{"formula": "Ca₂Al₆O₁₁", "sg": "P4₂/mnm", "xc": "r²SCAN", "incompressibility [GPa]": 204}
{"formula": "Na₃Er₄CuPd₂₄O₃₂", "sg": "R3", "xc": "GGA-PBEsol", "mass density [g/cm³]": 8.62, "decomposition energy ΔEd (compound minus competing phases) [meV/atom]": 21, "total DOS at the Fermi energy [per eV per atom]": 0.16}
{"formula": "Nb₄Fe₅Ni₂Si", "sg": "C2/m", "case": "(112̄) surface plane", "xc": "r²SCAN", "E_surf [J/m²]": 2.64}
{"formula": "Na6WN4", "sg": "P42/nmc", "case": "(110) surface", "xc": "r²SCAN", "E_surf [J/m²]": 0.82}
{"formula": "LiCl·H2O", "sg": "Cmcm", "xc": "r2SCAN+rVV10", "volume per atom [Å3/atom]": 12.8}
{"formula": "CuAl2VN4", "sg": "I-42m", "case": "(112) surface", "xc": "r²SCAN", "E_surf [J/m²]": 2.32}
{"formula": "Sr₂Ca₂Ge₂S₃", "sg": "R3̄m", "xc": "r2SCAN+rVV10", "volume per atom [Å3/atom]": 25.0}
{"formula": "Li₇Co₈GaC₃₂O₃₂", "sg": "R3m", "xc": "r²SCAN", "net magnetization [μB/atom]": 0.00}
{"formula": "Sc2CuC2", "sg": "I4/mmm", "xc": "r²SCAN", "volume per atom [Å3/atom]": 13.3}
{"formula": "NbO(AsO₄)", "sg": "Pna2₁", "xc": "r²SCAN", "shear modulus of elasticity [GPa]": 40, "Young's modulus (Y) [GPa]": 98}
{"formula": "Pt₂AgSi", "sg": "Pnma", "case": "nonmagnetic calculation", "xc": "r²SCAN", "mass density [g/cm³]": 13.90, "E_coh [eV/atom]": 5.13, "total DOS at the Fermi energy [per eV per atom]": 0.316}
{"formula": "LiHf₂N₃", "sg": "P3̄m1", "xc": "r²SCAN", "mass density [g/cm³]": 9.73, "decomposition energy ΔEd (compound minus competing phases) [meV/atom]": 56, "E_coh [eV/atom]": 6.50}